ordered Cd0.8Hg0.2Te0.2S0.2Se0.6 (Pm) / PET-OMAD-S+D3(BJ) (machine-learned potential) / E_form: -0.39 eV per atom
Na3NbSe4 (I-43m), (001) face, 14.7 Å film / HSE06 / specific surface energy: 0.18 J m-2
Al6As5Se (C2/m) / PBEsol / average DOS within approximately ±0.4 eV of the Fermi level: 0.286 states/eV per atom
platinum(II) sulfide (PtS) (P42/m), Si at the Pt position (Si_Pt) (site 3 of 3), 1 in 16 / PBEsol / calculated electronic gap between occupied and empty levels: 0.000 eV